| Compound | Symmetry | Case | Theory | Remark | Result |
|---|---|---|---|---|---|
| tetragonal MnFeZn2 | I4/mmm, #139 | under 3 GPa | HISS | - | D(E) averaged from about 0.2 eV below to about 0.2 eV above EF 0.265 states/eV per atom; spin polarisation near the Fermi level -12.97 %; maximum atom-resolved spin moment 4.216 μ_B |
| tetragonal Ca2Ag5Al2 | P4/mmm, #123 | - | PBEsol | doubtful | D(E) averaged from about 0.2 eV below to about 0.2 eV above EF 0.462 states/eV per atom |
| cubic NbIr2 | Fd-3m, #227 | - | r2SCAN-L | - | D(E) averaged from about 0.2 eV below to about 0.2 eV above EF 1.340 states/eV per atom |
| NbWMoTe6 | P3m1 | - | r2SCAN+SOC | - | D(E) averaged from about 0.2 eV below to about 0.2 eV above EF 0.365 states/eV per atom |
| monoclinic Hf2ZrSe4Te2 | Cm, #8 | under 2 GPa | r2SCAN+D3(BJ) | - | D(E) averaged from about 0.2 eV below to about 0.2 eV above EF 0.090 states/eV per atom |
| tetragonal Mg4ZrAg5 | P4/mmm, #123 | - | r²SCAN | - | D(E) averaged from about 0.2 eV below to about 0.2 eV above EF 0.460 states/eV per atom |
| tetragonal Ta5AgIn4 | P4/mmm, #123 | under 8 GPa | r²SCAN | - | D(E) averaged from about 0.2 eV below to about 0.2 eV above EF 0.505 states/eV per atom |
| Rh7Sn3 | C2/m | - | WC | - | D(E) averaged from about 0.2 eV below to about 0.2 eV above EF 0.678 states/eV per atom |
| rhombohedral Nb2TiTa2C5 | R3m, #160 | under 8 GPa | PBEsol | - | D(E) averaged from about 0.2 eV below to about 0.2 eV above EF 0.299 states/eV per atom |
| orthorhombic Ti3Pb | Cmcm, #63 | - | r²SCAN | - | D(E) averaged from about 0.2 eV below to about 0.2 eV above EF 0.964 states/eV per atom |
| monoclinic HfNb3N4 | C2/m, #12 | - | r²SCAN | - | D(E) averaged from about 0.2 eV below to about 0.2 eV above EF 0.340 states/eV per atom |
| monoclinic Ta5Cr2 | C2/m, #12 | at the lattice parameters of Ta5Mo2 | r2SCAN+rVV10 | - | D(E) averaged from about 0.2 eV below to about 0.2 eV above EF 0.971 states/eV per atom |
| cubic IrIn4 | Im-3m, #229 | - | MS-B86bl | doubtful | D(E) averaged from about 0.2 eV below to about 0.2 eV above EF 0.812 states/eV per atom |
| A15 Cr3Ge | - | -4.5% biaxial strain parallel to (111) | LAK | doubtful: the average over energy may be far from the value at the Fermi level itself, and can even change the other way | D(E) averaged from about 0.2 eV below to about 0.2 eV above EF 0.705 states/eV per atom |
| hexagonal PtNi3Si2 | P-6m2, #187 | - | r²SCAN | - | D(E) averaged from about 0.2 eV below to about 0.2 eV above EF 0.535 states/eV per atom |
| YPtMn | Pmma | - | WC | not the ground state | D(E) averaged from about 0.2 eV below to about 0.2 eV above EF 0.710 states/eV per atom; spin polarisation near the Fermi level -32.17 %; maximum atom-resolved spin moment 1.714 μ_B |